monoclinic ZrTeSe [No. 8]; LDA; formation energy -1.10 eV/atom
orthorhombic PtAl3InGa intermetallic [No. 24]; r²SCAN; formation energy -0.44 eV/atom
tetragonal BaPtZn3 intermetallic [No. 107]; PET-OMAD-S (machine-learned potential); formation energy -0.38 eV/atom
orthorhombic lithium metasilicate (Li2SiO3) [No. 36]; WC (remark: doubtful: it includes the strain energy of another functional's geometry); formation energy -2.57 eV/atom; vs lab value: formation enthalpy -1648.1 kJ/mol, or -2.8469 eV/atom (298 K)
orthorhombic dysprosium iridium ruthenium silicide (Dy2IrRu3Si4) [No. 21]; r²SCAN (remark: doubtful: it includes the strain energy of another functional's geometry); formation energy -1.02 eV/atom
tetragonal NiRb2Br4Cl2 [No. 139]; MACE-MPA-0 (machine-learned potential); formation energy -1.16 eV/atom
rhombohedral TaRh3 intermetallic [No. 166]; r²SCAN; formation energy -0.63 eV/atom
cubic lanthanum monoxide (LaO) [No. 217]; MACE-MPA-0 (machine-learned potential); formation energy -2.87 eV/atom